Computed values

r2SCAN run on TaFePt6 (space group P4/mmm) finished: calculated band gap Eg = 0.00 eV
the Boltzmann equation for a metal (on r2SCAN's electron-phonon coupling, with PBEsol's spin-orbit correction) run on V6Mo5Ir (space group Immm) finished: electron mean free path λ at 300 K (r2SCAN, with any SOC correction) = 10.6 nm, phonon-limited electrical resistivity at 300 K (r2SCAN, including any spin-orbit correction) = 9.95 micro-ohm cm, 300 K resistivity of 8-nm-wide square nanowires from r2SCAN, corrected for spin-orbit interaction where applicable = 19.1 micro-ohm cm, τ_Drude(300 K) = 15.7 fs, ratio of worst-direction to best-direction resistivity in r2SCAN, after any SOC correction = 1.24, phonon-limited resistivity at 300 K along the most conductive direction (r2SCAN, with any spin-orbit correction) = 8.87 micro-ohm cm
r2SCAN run on Y6Al2N (space group Fm-3m) finished: shear modulus = 45 GPa, tensile modulus = 109 GPa
r2SCAN run on Mn5FeCo4 (space group P4/mmm) finished: E_form = -0.06 eV atom⁻¹
r2SCAN+U run on NiMnV4O12 (space group C2) finished: net magnetic moment μ = 0.39 μB per atom
r2SCAN's bands fitted to HSE06's (with spin-orbit coupling) run on Cd2SbBr (space group I-42d) finished: HSE06+SOC band gap of the bands used = 1.13 eV
G0W0@r2SCAN run on Ca2AlGe (space group Amm2) finished: τe at 2 eV (G₀W₀) = 4.8 fs, G0W0 electron inelastic mean free path at 2 eV = 2.0 nm, G0W0 electron inelastic mean free path at 5 eV = 0.5 nm, G0W0 hole lifetime at 2 eV = 3.0 fs, hole IMFP at 2 eV (G0W0) = 1.5 nm
HSEsol run on MgIn2SnSb4 (space group I-42m) finished: cell volume per atom = 33.8 Å3/atom